Simulation summary

With r2SCAN, we obtain for HfTi2N4 [C2/m] a heat of formation of -1.8 eV atom⁻¹.